| formula | case | functional | remark | result |
|---|---|---|---|---|
| amorphous 1:2:1 indium-gallium-zinc oxide | Zn atom (neighbours O at 1.92, 1.97 and 1.98 Å; H at 1.68 Å; nearest metal Ga at 3.04 Å; 1.68 Å from the defect) at interstitial H (charge -1; as H on metal; nearest metals Zn at 1.7 Å, In at 2.0 Å, In at 2.6 Å, Zn at 3.0 Å and Ga at 3.1 Å) | DFT (r2SCAN) | such values missed their lab check; a learned potential made the glass; usually not the lowest form at this charge | zinc-67 quadrupolar coupling C_Q 17.0 MHz; quadrupole asymmetry parameter η 0.62 |
| amorphous 2:2:1 indium-gallium-zinc oxide | Zn atom (bonded to 4 O; 3.38 Å from the defect) at interstitial H (charge +1; as a hydroxyl; nearest metals Ga at 2.4 Å, In at 2.6 Å, In at 2.7 Å, In at 3.0 Å and Ga at 3.3 Å) | LAK on r2SCAN geometries | such values missed their lab check; a learned potential made the glass; includes a lasting rearrangement of the glass | zinc-67 quadrupolar coupling C_Q 14.6 MHz |
| amorphous InGaZnO4 (cooled at 3 K/ps) | Zn atom (bonded to 4 O; 3.69 Å from the defect) at interstitial H (charge -1; as a hydroxyl; nearest metals Zn at 2.2 Å, In at 2.6 Å, Ga at 2.6 Å, In at 2.7 Å and In at 2.8 Å) | HSE06 on r2SCAN geometries | such values missed their lab check; a learned potential made the glass; metals trap two of the electrons, and in HSE06 such forms are almost never as stable as charge +1; includes a lasting rearrangement of the glass | zinc-67 quadrupolar coupling C_Q 14.8 MHz |
| amorphous 2:3:1 indium-gallium-zinc oxide | Zn atom (bonded to 4 O at 1.90 to 2.09 Å), melt-quench model no. 1, without defects | r2SCAN with semicore states | such values missed their lab check; a learned potential made the glass | zinc-67 quadrupolar coupling C_Q 27.0 MHz |
| amorphous In-Ga-Zn oxide (In:Ga:Zn = 2:1:1) | Zn atom (bonded to 4 O; 2.40 Å from the defect) at interstitial H (charge +1; as a hydroxyl; nearest metals Zn at 2.4 Å, Ga at 2.5 Å, In at 2.6 Å, In at 2.7 Å and In at 2.7 Å) | HSE06 on r2SCAN geometries | such values missed their lab check; a learned potential made the glass | zinc-67 quadrupolar coupling C_Q -20.6 MHz |
| amorphous indium zinc oxide with an atomic In:Zn ratio of 1:3 | Zn atom (bonded to 4 O and 1 H; to 4 O without the defect; 1.72 Å from the defect) at interstitial H (charge -1; as H on metal; nearest metals Zn at 1.7 Å, Zn at 1.7 Å, In at 2.6 Å, Zn at 2.8 Å and Zn at 3.0 Å) | HSE06 on r2SCAN geometries | such values missed their lab check; a learned potential made the glass; usually not the lowest form at this charge; includes a lasting rearrangement of the glass | zinc-67 quadrupolar coupling C_Q -10.3 MHz |
| amorphous In-Zn oxide (In:Zn = 1:5) | Zn atom (bonded to 4 O and 1 H; to 4 O without the defect; 1.78 Å from the defect) at an O vacancy holding two H (charge 0; as two H on metals; the missing O was bonded to 1 In and 3 Zn; nearest metals Zn at 2.0 Å, Zn at 2.1 Å, In at 2.4 Å, Zn at 2.6 Å and Zn at 2.6 Å) | DFT (r2SCAN) | such values missed their lab check; a learned potential made the glass | zinc-67 quadrupolar coupling C_Q 29.0 MHz; quadrupole asymmetry parameter η 0.27 |
| amorphous In-Ga-Zn oxide (In:Ga:Zn = 1:1:4) | Zn atom (bonded to 4 O; 2.49 Å from the defect) at interstitial H (charge -1; as a hydroxyl; nearest metals Zn at 2.5 Å, Zn at 2.6 Å, In at 2.7 Å, In at 2.8 Å and Zn at 2.9 Å) | HSE06 on r2SCAN geometries | such values missed their lab check; a learned potential made the glass; it may ionize in a larger cell; metals trap two of the electrons, and in HSE06 such forms are almost never as stable as charge +1 | zinc-67 quadrupolar coupling C_Q 15.5 MHz |
| amorphous gallium zinc oxide with an atomic Ga:Zn ratio of 1:2 | Zn atom (bonded to 4 O; 2.53 Å from the defect) at interstitial H (charge +1; as a hydroxyl; nearest metals Zn at 2.5 Å, Zn at 2.5 Å, Zn at 2.5 Å, Zn at 2.9 Å and Ga at 2.9 Å) | DFT (r2SCAN) | such values missed their lab check; a learned potential made the glass | zinc-67 quadrupolar coupling C_Q 26.5 MHz; quadrupole asymmetry parameter η 0.20 |
| amorphous In-Ga-Zn oxide (In:Ga:Zn = 1:3:2) | Zn atom (bonded to 4 O at 1.93 to 2.09 Å), defect-free, quenched sample 1 | LAK on r2SCAN geometries | such values missed their lab check; a learned potential made the glass; the sign means little, as η is near 1 | zinc-67 quadrupolar coupling C_Q 19.6 MHz |
| amorphous 2:1:2 indium-gallium-zinc oxide | Zn atom (bonded to 4 O; 2.99 Å from the defect) at an O vacancy holding one H (charge -1; as H on metal; the missing O was bonded to 2 In and 2 Zn; nearest metals In at 2.2 Å, In at 2.2 Å, Zn at 2.5 Å, Zn at 2.9 Å and Zn at 3.0 Å) | LAK on r2SCAN geometries | such values missed their lab check; a learned potential made the glass; it may ionize in a larger cell; metals trap two of the electrons, and in HSE06 such forms are almost never as stable as charge +1; includes a lasting rearrangement of the glass | zinc-67 quadrupolar coupling C_Q 25.8 MHz |
| amorphous 4:2:3 indium-gallium-zinc oxide | Zn atom (bonded to 4 O at 1.89 to 2.09 Å), melt-quench model no. 1, without defects | DFT (r2SCAN) | such values missed their lab check; a learned potential made the glass | zinc-67 quadrupolar coupling C_Q -25.2 MHz; quadrupole asymmetry parameter η 0.76 |
| amorphous 1:1:2 indium-gallium-zinc oxide | Zn atom (bonded to 4 O at 1.94 to 2.09 Å), melt-quench model no. 2, without defects | LAK on r2SCAN geometries | such values missed their lab check; a learned potential made the glass | zinc-67 quadrupolar coupling C_Q 31.2 MHz |
| amorphous Ga-Zn oxide (Ga:Zn = 1:5) | Zn atom (bonded to 4 O at 1.92 to 2.05 Å), defect-free, quenched sample 2 | LAK on r2SCAN geometries | such values missed their lab check; a learned potential made the glass | zinc-67 quadrupolar coupling C_Q 22.8 MHz |
| amorphous Ga-Zn oxide (Ga:Zn = 5:1) | Zn atom (bonded to 3 O; to 4 O without the defect; 3.97 Å from the defect) at an O vacancy holding one H (charge +1; as H on metal; the missing O was bonded to 3 Ga; nearest metals Ga at 1.7 Å, Ga at 1.8 Å, Ga at 2.2 Å, Ga at 3.5 Å and Ga at 3.5 Å) | LAK on r2SCAN geometries | such values missed their lab check; a learned potential made the glass | zinc-67 quadrupolar coupling C_Q 45.9 MHz |
| amorphous 5:1:6 indium-gallium-zinc oxide | Zn atom (bonded to 5 O; 3.81 Å from the defect) at interstitial H (charge +1; as a hydroxyl; nearest metals Zn at 2.5 Å, In at 2.6 Å, In at 2.7 Å, In at 3.1 Å and Ga at 3.2 Å) | HSE06 on r2SCAN geometries | such values missed their lab check; a learned potential made the glass | zinc-67 quadrupolar coupling C_Q -28.7 MHz |
| amorphous 2:1:3 indium-gallium-zinc oxide | Zn atom (bonded to 4 O; 2.11 Å from the defect) at an O vacancy (charge +2; the missing O was bonded to 2 In and 1 Zn; nearest metals Zn at 2.1 Å, In at 2.2 Å, In at 2.3 Å, In at 3.3 Å and Zn at 3.5 Å) | HSE06 on r2SCAN geometries | such values missed their lab check; a learned potential made the glass | zinc-67 quadrupolar coupling C_Q 42.8 MHz |
| amorphous 5:1:3 indium-gallium-zinc oxide | Zn atom (bonded to 4 O at 1.98 to 2.04 Å), melt-quench model no. 3, without defects | LAK on r2SCAN geometries | such values missed their lab check; a learned potential made the glass | zinc-67 quadrupolar coupling C_Q 25.2 MHz |